Simulation summary

DFT (PBEsol) predicts that CdInGaO4 [R3m] (on the lattice of CdInAlO4) has an average nearest-neighbor distance of 2.014 Å and an average of the 5 shortest interatomic distances from the Ga site of 1.924 Å. r2SCAN+D3(BJ) predicts that HfSnS4 [P3m1, trigonal] (strained +1.5% in shear between [1-100] and [11-20]) has an average nearest-neighbor distance of 2.542 Å, a minimum first-shell distance around S of 2.531 Å and a maximum first-shell S–neighbour separation r_max of 2.573 Å. DFT (PBEsol) gives Sc3InN4 [I4/mmm] (+2% biaxial strain in the (001) plane, other dimensions held) an average nearest-neighbor distance of 2.238 Å, a minimum first-shell distance around N of 2.181 Å and a maximum first-shell N–neighbour separation r_max of 2.347 Å. DFT (PBEsol) predicts that ZrS2 [P21/c, monoclinic] (ε_biax = +2.4% in the (001) plane, all other strains zero) has an average nearest-neighbor distance of 2.550 Å, a minimum first-shell distance around Zr of 2.509 Å and a maximum first-shell Zr–neighbour separation r_max of 2.739 Å.